Crystal	Symmetry	Functional	Result
SrGeO3 (strontium germanate)	#15	r²SCAN shifted to the HSE06 gap	refractive index (589 nm, 30° from c) 1.73; nb(589 nm) 1.75; refractive index n at 40° from [100] (λ = 589 nm) 1.76
CdSnBrCl3	Cmcm	r²SCAN+rVV10 shifted to the HSE06 gap	index of refraction for a-polarized light (589 nm) 2.16; nb(589 nm) 2.11; refractive index n in the crystallographic c direction at λ = 589 nm 2.28